Relaxed structures from a DFT study of the ligand transfer O* + SiF4 → O-SiF3* + F*, which hands F to a top Hf atom (originally bonded to 6 O) on bare monoclinic HfO2(-111)

They can include metastable forms and reference structures, such as a clean host or a free molecule. Learned potentials proposed many of the starting structures, and made any amorphous part.

A slab (F4Hf36O72Si), relaxed in r2SCAN+rVV10 with the first 36 atoms held:
113
Lattice="11.8704 0 0 -4.9449 11.0328 0 0 0 27.5" pbc="T T F"
O 7.925 3.174 6
O 2.319 6.852 6
O -3.286 10.529 6
O 10.59 0.415 6.448
O 4.985 4.093 6.448
O -0.62 7.771 6.448
O 4.385 0.5 6.553
O -1.22 4.177 6.553
O 5.045 7.855 6.553
O 8.164 0.628 6.949
Hf 9.442 2.306 6.904
O 2.559 4.306 6.949
Hf 3.837 5.984 6.904
O -3.046 7.983 6.949
Hf -1.768 9.662 6.904
O 1.771 1.988 7.136
O 8.036 5.665 7.136
O 2.431 9.343 7.136
Hf 3.791 2.556 7.16
Hf -1.815 6.234 7.16
Hf 4.451 9.911 7.16
Hf 6.25 0.095 7.445
Hf 0.579 0.316 7.425
Hf 0.645 3.773 7.445
Hf 6.844 3.994 7.425
Hf 6.91 7.45 7.445
Hf 1.239 7.671 7.425
O 5.826 2.099 7.943
O 0.221 5.776 7.943
O 6.486 9.454 7.943
O -0.571 2.208 8.154
O 5.695 5.886 8.154
O 0.089 9.564 8.154
O 8.513 3.061 8.492
O 2.908 6.738 8.492
O -2.697 10.416 8.492
O 3.735 2.892 9.136
O -1.878 6.541 9.124
O 4.392 10.241 9.134
O 6.637 0.179 9.502
O 1.03 3.848 9.508
O 7.288 7.534 9.488
O 0.229 0.27 9.734
O 6.492 3.935 9.733
O 0.89 7.619 9.726
Hf 5.482 2.028 10.04
Hf -0.108 5.7 10.041
Hf 6.138 9.378 10.033
O 4.221 0.429 10.213
O 4.873 7.787 10.216
Hf -0.298 2.24 10.309
O -1.377 4.102 10.268
Hf 5.985 5.916 10.269
Hf 0.378 9.59 10.271
O 9.627 1.667 10.546
Hf 8.535 3.526 10.5
Hf 2.928 7.204 10.507
O -1.578 9.035 10.527
Hf -2.669 10.873 10.466
O 4.049 5.349 10.564
Hf -2.844 7.439 10.722
Hf 8.37 0.071 10.751
Hf 2.777 3.778 10.754
O 1.783 1.831 11.044
O 8.029 5.505 11.04
O 2.43 9.183 11.051
O 7.223 1.918 11.294
O 1.634 5.598 11.274
O -3.997 9.271 11.266
O -1.083 6.653 11.586
O 5.194 10.267 11.649
O 4.521 2.894 11.657
O 6.001 6.402 12.271
O 0.392 10.016 12.289
O -0.296 2.526 12.362
O 8.854 3.552 12.64
O 3.17 7.222 12.646
O -2.41 10.893 12.575
O 2.413 3.652 12.845
O -3.185 7.358 12.804
O 3.089 11.019 12.842
Hf 1.497 1.67 13.198
Hf 7.646 5.463 13.335
Hf -3.611 9.341 13.33
Hf 7.61 1.98 13.353
O -0.024 5.059 13.434
Hf 1.976 5.655 13.401
Hf 2.07 9.098 13.358
Hf 4.463 3.205 13.64
O 6.491 3.774 13.613
Hf -1.158 6.877 13.562
Hf 5.135 10.571 13.626
O 0.252 0.109 13.739
O 0.858 7.412 13.724
O 6.347 8.821 13.799
O 5.72 1.453 13.867
Hf -1.271 3.512 13.889
Hf 5.059 7.131 13.864
Hf -0.516 10.782 13.882
O 3.295 1.587 14.224
O 3.932 5.254 14.152
O -1.744 8.957 14.204
O 9.49 1.591 14.255
O -2.369 5.386 14.277
O 3.934 9.028 14.316
O 0.575 2.639 14.812
O 6.59 6.287 14.764
O 1.004 9.934 14.781
F 1.39 5.162 15.596
F -0.753 4.131 15.926
Si 0.97 3.61 16.073
F 2.553 3.237 16.172
F 0.673 3.342 17.602

A slab (F4Hf36O72Si), relaxed in r2SCAN+rVV10 with the first 36 atoms held:
113
Lattice="11.8704 0 0 -4.9449 11.0328 0 0 0 27.5" pbc="T T F"
O 7.925 3.174 6
O 2.319 6.852 6
O -3.286 10.529 6
O 10.59 0.415 6.448
O 4.985 4.093 6.448
O -0.62 7.771 6.448
O 4.385 0.5 6.553
O -1.22 4.177 6.553
O 5.045 7.855 6.553
O 8.164 0.628 6.949
Hf 9.442 2.306 6.904
O 2.559 4.306 6.949
Hf 3.837 5.984 6.904
O -3.046 7.983 6.949
Hf -1.768 9.662 6.904
O 1.771 1.988 7.136
O 8.036 5.665 7.136
O 2.431 9.343 7.136
Hf 3.791 2.556 7.16
Hf -1.815 6.234 7.16
Hf 4.451 9.911 7.16
Hf 6.25 0.095 7.445
Hf 0.579 0.316 7.425
Hf 0.645 3.773 7.445
Hf 6.844 3.994 7.425
Hf 6.91 7.45 7.445
Hf 1.239 7.671 7.425
O 5.826 2.099 7.943
O 0.221 5.776 7.943
O 6.486 9.454 7.943
O -0.571 2.208 8.154
O 5.695 5.886 8.154
O 0.089 9.564 8.154
O 8.513 3.061 8.492
O 2.908 6.738 8.492
O -2.697 10.416 8.492
O 3.731 2.887 9.13
O -1.872 6.554 9.133
O 4.397 10.244 9.131
O 6.636 0.174 9.497
O 1.028 3.852 9.504
O 7.296 7.54 9.495
O 0.23 0.27 9.732
O 6.49 3.939 9.729
O 0.886 7.614 9.734
Hf 5.48 2.022 10.029
Hf -0.111 5.702 10.046
Hf 6.144 9.376 10.033
O 4.219 0.426 10.21
O 4.866 7.791 10.2
Hf -0.296 2.239 10.3
O -1.382 4.103 10.252
Hf 5.982 5.923 10.264
Hf 0.376 9.59 10.276
O 9.628 1.666 10.55
Hf 8.531 3.53 10.486
Hf 2.924 7.203 10.515
Hf -2.671 10.884 10.481
O 4.045 5.352 10.571
O -1.575 9.032 10.554
Hf 8.37 0.067 10.742
Hf 2.771 3.777 10.742
Hf -2.837 7.437 10.744
O 8.031 5.509 11.036
O 2.423 9.184 11.045
O 1.769 1.836 11.06
O 7.216 1.91 11.274
O 1.615 5.589 11.299
O -3.989 9.288 11.277
O 4.522 2.888 11.633
O -1.078 6.605 11.635
O 5.193 10.262 11.646
O 6.028 6.454 12.248
O -0.296 2.577 12.344
O 0.384 10.022 12.296
O 8.823 3.537 12.603
O 3.18 7.232 12.644
O -2.399 10.938 12.608
O 2.432 3.662 12.817
O -3.174 7.38 12.822
O 3.079 11.013 12.828
Hf 1.475 1.738 13.262
Hf 7.586 1.969 13.323
Hf 7.641 5.481 13.325
Hf -3.599 9.369 13.34
Hf 2.012 5.634 13.422
Hf 2.064 9.101 13.357
Hf 4.478 3.224 13.602
O 6.499 3.778 13.599
Hf -1.143 6.881 13.616
Hf 5.134 10.576 13.618
O 0.244 0.149 13.742
O 0.006 5.072 13.691
O 0.88 7.411 13.714
O 5.7 1.456 13.836
Hf -1.353 3.469 13.841
Hf 5.071 7.158 13.843
O 6.363 8.85 13.808
Hf -0.523 10.8 13.892
O 4.024 5.267 14.067
O 9.471 1.584 14.209
O -2.383 5.365 14.242
O -1.739 8.974 14.224
O 3.277 1.666 14.306
O 3.938 9.037 14.311
O 0.531 2.779 14.806
O 6.597 6.306 14.751
O 0.999 9.945 14.779
F 1.987 4.617 15.423
F -1.222 3.641 15.995
Si 0.513 3.953 16.004
F 0.107 5.465 16.425
F 0.984 3.267 17.338

A slab (F4Hf36O72Si), relaxed in r2SCAN+rVV10 with the first 36 atoms held:
113
Lattice="11.8704 0 0 -4.9449 11.0328 0 0 0 27.5" pbc="T T F"
O 7.925 3.174 6
O 2.319 6.852 6
O -3.286 10.529 6
O 10.59 0.415 6.448
O 4.985 4.093 6.448
O -0.62 7.771 6.448
O 4.385 0.5 6.553
O -1.22 4.177 6.553
O 5.045 7.855 6.553
O 8.164 0.628 6.949
Hf 9.442 2.306 6.904
O 2.559 4.306 6.949
Hf 3.837 5.984 6.904
O -3.046 7.983 6.949
Hf -1.768 9.662 6.904
O 1.771 1.988 7.136
O 8.036 5.665 7.136
O 2.431 9.343 7.136
Hf 3.791 2.556 7.16
Hf -1.815 6.234 7.16
Hf 4.451 9.911 7.16
Hf 6.25 0.095 7.445
Hf 0.579 0.316 7.425
Hf 0.645 3.773 7.445
Hf 6.844 3.994 7.425
Hf 6.91 7.45 7.445
Hf 1.239 7.671 7.425
O 5.826 2.099 7.943
O 0.221 5.776 7.943
O 6.486 9.454 7.943
O -0.571 2.208 8.154
O 5.695 5.886 8.154
O 0.089 9.564 8.154
O 8.513 3.061 8.492
O 2.908 6.738 8.492
O -2.697 10.416 8.492
O 3.74 2.897 9.127
O -1.871 6.553 9.13
O 4.398 10.254 9.129
O 6.64 0.183 9.499
O 1.03 3.859 9.505
O 7.297 7.538 9.494
O 0.226 0.273 9.745
O 6.49 3.94 9.731
O 0.883 7.615 9.729
Hf 5.487 2.023 10.029
Hf -0.115 5.704 10.033
Hf 6.141 9.388 10.038
O 4.219 0.427 10.189
O -1.386 4.105 10.232
O 4.872 7.787 10.182
Hf -0.299 2.256 10.335
Hf 5.983 5.924 10.269
Hf 0.38 9.594 10.274
Hf 8.538 3.539 10.501
Hf 2.935 7.22 10.501
Hf -2.666 10.869 10.468
O 9.638 1.676 10.59
O 4.044 5.351 10.575
O -1.567 9.022 10.555
Hf 8.377 0.068 10.749
Hf 2.778 3.777 10.726
Hf -2.84 7.433 10.734
O 1.793 1.829 11.021
O 8.023 5.515 11.035
O 2.418 9.185 11.029
O 7.227 1.93 11.276
O 1.616 5.597 11.28
O -3.984 9.279 11.266
O 4.512 2.881 11.636
O -1.08 6.574 11.64
O 5.159 10.221 11.648
O 6.002 6.433 12.271
O 0.389 10.056 12.285
O -0.22 2.676 12.364
O 3.213 7.239 12.619
O -2.366 10.935 12.594
O 8.835 3.602 12.656
O 2.422 3.666 12.816
O -3.192 7.379 12.801
O 3.04 11.003 12.819
Hf 1.505 1.704 13.161
Hf 7.602 1.992 13.311
Hf 7.652 5.482 13.33
Hf 1.991 5.662 13.338
Hf 2.077 9.122 13.344
Hf -3.61 9.353 13.325
O 0.23 0.119 13.5
Hf 4.471 3.23 13.607
O 6.476 3.793 13.58
Hf -1.137 6.929 13.605
O 0.88 7.442 13.638
Hf 5.114 10.587 13.638
O 5.702 1.472 13.857
O 0.103 5.089 13.898
Hf 5.069 7.165 13.873
O 6.375 8.833 13.868
Hf -0.51 10.819 13.886
O 9.487 1.548 14.042
Hf -1.326 3.547 13.985
O 3.86 5.266 14.212
O -1.729 8.954 14.195
O 3.272 1.684 14.281
O -2.355 5.447 14.252
O 3.926 9.025 14.321
O 6.571 6.269 14.766
O 0.994 9.937 14.775
O 0.424 2.356 14.909
F 10.846 0.289 15.918
F 10.109 3.365 15.87
F 1.444 0.301 16.132
Si 0.211 1.306 16.091
F 0.09 1.916 17.519

A slab (F4Hf36O72Si), relaxed in r2SCAN+rVV10 with the first 36 atoms held:
113
Lattice="11.8704 0 0 -4.9449 11.0328 0 0 0 27.5" pbc="T T F"
O 7.925 3.174 6
O 2.319 6.852 6
O -3.286 10.529 6
O 10.59 0.415 6.448
O 4.985 4.093 6.448
O -0.62 7.771 6.448
O 4.385 0.5 6.553
O -1.22 4.177 6.553
O 5.045 7.855 6.553
O 8.164 0.628 6.949
Hf 9.442 2.306 6.904
O 2.559 4.306 6.949
Hf 3.837 5.984 6.904
O -3.046 7.983 6.949
Hf -1.768 9.662 6.904
O 1.771 1.988 7.136
O 8.036 5.665 7.136
O 2.431 9.343 7.136
Hf 3.791 2.556 7.16
Hf -1.815 6.234 7.16
Hf 4.451 9.911 7.16
Hf 6.25 0.095 7.445
Hf 0.579 0.316 7.425
Hf 0.645 3.773 7.445
Hf 6.844 3.994 7.425
Hf 6.91 7.45 7.445
Hf 1.239 7.671 7.425
O 5.826 2.099 7.943
O 0.221 5.776 7.943
O 6.486 9.454 7.943
O -0.571 2.208 8.154
O 5.695 5.886 8.154
O 0.089 9.564 8.154
O 8.513 3.061 8.492
O 2.908 6.738 8.492
O -2.697 10.416 8.492
O 3.733 2.889 9.132
O -1.879 6.536 9.127
O 4.394 10.244 9.129
O 6.636 0.178 9.499
O 1.028 3.851 9.51
O 7.291 7.535 9.492
O 0.23 0.277 9.736
O 6.492 3.938 9.73
O 0.885 7.613 9.726
Hf 5.485 2.024 10.03
Hf -0.111 5.7 10.038
Hf 6.141 9.381 10.031
O 4.224 0.427 10.212
O 4.871 7.788 10.208
Hf -0.298 2.245 10.34
O -1.375 4.099 10.282
Hf 5.983 5.918 10.267
Hf 0.377 9.587 10.271
Hf 8.536 3.529 10.502
Hf 2.928 7.206 10.506
O -1.578 9.031 10.532
Hf -2.669 10.876 10.466
O 9.63 1.671 10.563
O 4.043 5.349 10.564
Hf 8.369 0.069 10.741
Hf 2.773 3.777 10.745
Hf -2.843 7.44 10.727
O 1.788 1.832 11.049
O 8.028 5.506 11.041
O 2.422 9.178 11.034
O 7.226 1.923 11.282
O 1.619 5.594 11.29
O -3.994 9.288 11.264
O 4.523 2.893 11.635
O -1.077 6.628 11.605
O 5.19 10.265 11.637
O 6 6.407 12.266
O 0.375 10 12.292
O -0.266 2.534 12.401
O 3.179 7.223 12.638
O -2.406 10.919 12.586
O 8.837 3.563 12.659
O 2.421 3.656 12.834
O -3.19 7.382 12.793
O 3.048 10.991 12.809
Hf 1.489 1.683 13.206
Hf 7.611 1.962 13.333
Hf 7.643 5.473 13.332
Hf -3.612 9.354 13.331
Hf 1.983 5.65 13.389
Hf 2.07 9.101 13.356
Hf 4.489 3.21 13.604
O 6.494 3.771 13.61
O 0 5.082 13.64
Hf -1.15 6.908 13.574
Hf 5.125 10.57 13.611
O 0.878 7.418 13.728
O 0.257 0.122 13.764
O 5.712 1.447 13.834
O 6.355 8.818 13.793
Hf 5.062 7.142 13.86
Hf -0.516 10.794 13.883
Hf -1.343 3.536 13.958
O 9.485 1.504 14.14
O 3.934 5.245 14.151
O -2.379 5.45 14.247
O -1.748 8.97 14.213
O 3.292 1.633 14.26
O 3.931 9.027 14.316
O 6.579 6.287 14.763
O 1 9.942 14.78
O 0.676 2.708 14.922
F 1.663 4.992 15.688
F 10.197 3.486 15.855
Si 1.316 3.475 16.154
F 2.72 2.929 16.601
F 0.473 3.612 17.454

A slab (F4Hf36O72Si), relaxed in r2SCAN+rVV10 with the first 36 atoms held:
113
Lattice="11.8704 0 0 -4.9449 11.0328 0 0 0 27.5" pbc="T T F"
O 7.925 3.174 6
O 2.319 6.852 6
O -3.286 10.529 6
O 10.59 0.415 6.448
O 4.985 4.093 6.448
O -0.62 7.771 6.448
O 4.385 0.5 6.553
O -1.22 4.177 6.553
O 5.045 7.855 6.553
O 8.164 0.628 6.949
Hf 9.442 2.306 6.904
O 2.559 4.306 6.949
Hf 3.837 5.984 6.904
O -3.046 7.983 6.949
Hf -1.768 9.662 6.904
O 1.771 1.988 7.136
O 8.036 5.665 7.136
O 2.431 9.343 7.136
Hf 3.791 2.556 7.16
Hf -1.815 6.234 7.16
Hf 4.451 9.911 7.16
Hf 6.25 0.095 7.445
Hf 0.579 0.316 7.425
Hf 0.645 3.773 7.445
Hf 6.844 3.994 7.425
Hf 6.91 7.45 7.445
Hf 1.239 7.671 7.425
O 5.826 2.099 7.943
O 0.221 5.776 7.943
O 6.486 9.454 7.943
O -0.571 2.208 8.154
O 5.695 5.886 8.154
O 0.089 9.564 8.154
O 8.513 3.061 8.492
O 2.908 6.738 8.492
O -2.697 10.416 8.492
O 3.747 2.895 9.123
O -1.876 6.559 9.134
O 4.393 10.243 9.13
O 6.636 0.179 9.499
O 1.028 3.862 9.499
O 7.3 7.539 9.502
O 0.225 0.266 9.746
O 6.495 3.938 9.736
O 0.88 7.614 9.728
Hf 5.49 2.019 10.031
Hf -0.122 5.706 10.032
Hf 6.146 9.384 10.051
O 4.216 0.426 10.212
O -1.386 4.103 10.23
O 4.876 7.785 10.202
Hf -0.301 2.253 10.32
Hf 5.989 5.921 10.271
Hf 0.376 9.593 10.272
Hf 8.542 3.535 10.506
Hf 2.934 7.216 10.5
Hf -2.676 10.853 10.471
O 9.635 1.672 10.572
O 4.043 5.351 10.553
O -1.574 9.022 10.553
Hf 8.38 0.064 10.744
Hf 2.784 3.783 10.705
Hf -2.848 7.438 10.756
O 1.808 1.83 10.986
O 8.032 5.513 11.047
O 2.409 9.181 11.033
O 7.23 1.92 11.279
O 1.614 5.591 11.277
O -3.994 9.284 11.304
O 4.524 2.893 11.633
O -1.084 6.575 11.642
O 5.165 10.242 11.645
O -0.22 2.642 12.343
O 5.988 6.371 12.276
O 0.367 10.038 12.288
O 3.207 7.221 12.608
O -2.45 10.934 12.622
O 8.846 3.58 12.66
O 2.431 3.657 12.798
O -3.204 7.379 12.829
O 3.025 10.978 12.822
Hf 1.536 1.761 13.12
Hf 7.607 1.984 13.318
Hf 7.664 5.466 13.339
Hf 1.994 5.647 13.338
Hf 2.045 9.094 13.34
Hf -3.599 9.343 13.415
Hf 4.493 3.221 13.606
O 6.494 3.776 13.62
Hf -1.133 6.899 13.609
Hf 5.019 10.535 13.649
O 0.173 0.169 13.711
O 0.883 7.41 13.659
O 5.705 1.452 13.838
O 6.338 8.815 13.781
O 0.12 5.04 13.891
Hf 5.067 7.137 13.869
Hf -0.516 10.805 13.893
Hf -1.306 3.499 14.018
O 9.472 1.522 14.061
O 3.864 5.245 14.206
O -1.671 8.905 14.152
O 3.288 1.683 14.265
O -2.344 5.419 14.251
O 3.879 8.977 14.33
O 6.582 6.276 14.767
O 0.986 9.932 14.776
O 0.468 2.219 14.884
Si 0.297 0.714 15.523
F -3.437 10.564 15.499
F 5.801 10.928 15.737
F 10.118 3.377 15.878
F 0.504 1.02 17.065

A slab (F4Hf36O72Si), relaxed in r2SCAN+rVV10 with the first 36 atoms held:
113
Lattice="11.8704 0 0 -4.9449 11.0328 0 0 0 27.5" pbc="T T F"
O 7.925 3.174 6
O 2.319 6.852 6
O -3.286 10.529 6
O 10.59 0.415 6.448
O 4.985 4.093 6.448
O -0.62 7.771 6.448
O 4.385 0.5 6.553
O -1.22 4.177 6.553
O 5.045 7.855 6.553
O 8.164 0.628 6.949
Hf 9.442 2.306 6.904
O 2.559 4.306 6.949
Hf 3.837 5.984 6.904
O -3.046 7.983 6.949
Hf -1.768 9.662 6.904
O 1.771 1.988 7.136
O 8.036 5.665 7.136
O 2.431 9.343 7.136
Hf 3.791 2.556 7.16
Hf -1.815 6.234 7.16
Hf 4.451 9.911 7.16
Hf 6.25 0.095 7.445
Hf 0.579 0.316 7.425
Hf 0.645 3.773 7.445
Hf 6.844 3.994 7.425
Hf 6.91 7.45 7.445
Hf 1.239 7.671 7.425
O 5.826 2.099 7.943
O 0.221 5.776 7.943
O 6.486 9.454 7.943
O -0.571 2.208 8.154
O 5.695 5.886 8.154
O 0.089 9.564 8.154
O 8.513 3.061 8.492
O 2.908 6.738 8.492
O -2.697 10.416 8.492
O 3.74 2.897 9.127
O -1.871 6.553 9.13
O 4.398 10.254 9.129
O 6.64 0.183 9.499
O 1.03 3.859 9.505
O 7.297 7.538 9.494
O 0.226 0.273 9.745
O 6.49 3.94 9.731
O 0.883 7.615 9.729
Hf 5.487 2.023 10.029
Hf -0.115 5.704 10.033
Hf 6.141 9.388 10.038
O 4.219 0.427 10.189
O -1.386 4.105 10.232
O 4.872 7.787 10.182
Hf -0.299 2.256 10.335
Hf 5.983 5.924 10.269
Hf 0.38 9.594 10.274
Hf 8.538 3.539 10.501
Hf 2.935 7.22 10.502
Hf -2.666 10.869 10.468
O 9.638 1.676 10.59
O 4.044 5.351 10.575
O -1.567 9.022 10.555
Hf 8.377 0.068 10.749
Hf 2.778 3.777 10.726
Hf -2.84 7.433 10.734
O 1.793 1.829 11.021
O 8.023 5.515 11.035
O 2.418 9.185 11.029
O 7.227 1.93 11.276
O 1.616 5.597 11.28
O -3.984 9.279 11.266
O 4.512 2.881 11.636
O -1.08 6.574 11.64
O 5.159 10.221 11.648
O 6.002 6.433 12.271
O 0.389 10.056 12.285
O -0.22 2.676 12.364
O 3.213 7.239 12.619
O -2.366 10.935 12.594
O 8.835 3.602 12.656
O 2.422 3.666 12.816
O -3.192 7.379 12.801
O 3.04 11.003 12.819
Hf 1.505 1.704 13.161
Hf 7.602 1.992 13.311
Hf 7.652 5.482 13.33
Hf 1.991 5.662 13.338
Hf 2.077 9.122 13.344
Hf -3.61 9.353 13.325
O 0.23 0.119 13.499
Hf 4.471 3.23 13.607
O 6.476 3.793 13.58
Hf -1.137 6.93 13.605
O 0.88 7.442 13.638
Hf 5.114 10.588 13.638
O 5.702 1.472 13.857
O 0.103 5.089 13.898
Hf 5.069 7.165 13.873
O 6.375 8.833 13.868
Hf -0.51 10.819 13.886
O 9.487 1.548 14.042
Hf -1.326 3.547 13.985
O 3.86 5.266 14.212
O -1.729 8.954 14.195
O 3.272 1.684 14.281
O -2.355 5.447 14.252
O 3.926 9.025 14.321
O 6.571 6.269 14.766
O 0.994 9.937 14.775
O 0.424 2.355 14.909
F 10.846 0.288 15.918
F 10.109 3.365 15.87
F 1.444 0.301 16.131
Si 0.211 1.305 16.091
F 0.09 1.915 17.519

A slab (F4Hf36O72Si), relaxed in r2SCAN+rVV10 with the first 36 atoms held:
113
Lattice="11.8704 0 0 -4.9449 11.0328 0 0 0 27.5" pbc="T T F"
O 7.925 3.174 6
O 2.319 6.852 6
O -3.286 10.529 6
O 10.59 0.415 6.448
O 4.985 4.093 6.448
O -0.62 7.771 6.448
O 4.385 0.5 6.553
O -1.22 4.177 6.553
O 5.045 7.855 6.553
O 8.164 0.628 6.949
Hf 9.442 2.306 6.904
O 2.559 4.306 6.949
Hf 3.837 5.984 6.904
O -3.046 7.983 6.949
Hf -1.768 9.662 6.904
O 1.771 1.988 7.136
O 8.036 5.665 7.136
O 2.431 9.343 7.136
Hf 3.791 2.556 7.16
Hf -1.815 6.234 7.16
Hf 4.451 9.911 7.16
Hf 6.25 0.095 7.445
Hf 0.579 0.316 7.425
Hf 0.645 3.773 7.445
Hf 6.844 3.994 7.425
Hf 6.91 7.45 7.445
Hf 1.239 7.671 7.425
O 5.826 2.099 7.943
O 0.221 5.776 7.943
O 6.486 9.454 7.943
O -0.571 2.208 8.154
O 5.695 5.886 8.154
O 0.089 9.564 8.154
O 8.513 3.061 8.492
O 2.908 6.738 8.492
O -2.697 10.416 8.492
O 3.733 2.888 9.132
O -1.878 6.536 9.127
O 4.394 10.243 9.129
O 6.636 0.178 9.499
O 1.028 3.852 9.51
O 7.291 7.536 9.492
O 0.23 0.277 9.736
O 6.492 3.938 9.73
O 0.885 7.612 9.726
Hf 5.485 2.025 10.03
Hf -0.111 5.7 10.038
Hf 6.141 9.381 10.031
O 4.223 0.427 10.212
O 4.872 7.788 10.207
Hf -0.298 2.245 10.34
O -1.375 4.099 10.282
Hf 5.983 5.918 10.267
Hf 0.377 9.587 10.272
Hf 8.536 3.529 10.502
Hf 2.928 7.206 10.506
O -1.578 9.031 10.533
Hf -2.67 10.876 10.466
O 9.629 1.67 10.563
O 4.043 5.349 10.565
Hf 8.369 0.069 10.741
Hf 2.773 3.777 10.745
Hf -2.843 7.44 10.727
O 1.787 1.832 11.049
O 8.028 5.506 11.041
O 2.422 9.178 11.034
O 7.226 1.923 11.282
O 1.619 5.594 11.29
O -3.994 9.289 11.264
O 4.522 2.894 11.635
O -1.077 6.628 11.605
O 5.19 10.265 11.637
O 5.999 6.406 12.266
O 0.374 9.999 12.292
O -0.266 2.534 12.401
O 3.179 7.223 12.639
O -2.406 10.92 12.587
O 8.837 3.563 12.659
O 2.42 3.656 12.834
O -3.189 7.383 12.792
O 3.048 10.991 12.809
Hf 1.488 1.683 13.206
Hf 7.611 1.963 13.333
Hf 7.643 5.472 13.332
Hf -3.612 9.354 13.331
Hf 1.984 5.649 13.389
Hf 2.07 9.101 13.355
Hf 4.489 3.21 13.604
O 6.494 3.771 13.61
O 0 5.082 13.641
Hf -1.149 6.908 13.573
Hf 5.125 10.57 13.611
O 0.878 7.418 13.728
O 0.257 0.122 13.763
O 5.711 1.447 13.835
O 6.355 8.818 13.793
Hf 5.062 7.142 13.86
Hf -0.516 10.794 13.883
Hf -1.344 3.536 13.958
O 9.485 1.504 14.139
O 3.935 5.244 14.151
O -2.379 5.45 14.246
O -1.748 8.97 14.214
O 3.291 1.634 14.261
O 3.931 9.027 14.316
O 6.579 6.285 14.763
O 0.999 9.941 14.78
O 0.673 2.708 14.922
F 1.667 4.989 15.687
F 10.193 3.487 15.855
Si 1.312 3.474 16.155
F 2.712 2.922 16.607
F 0.466 3.618 17.453
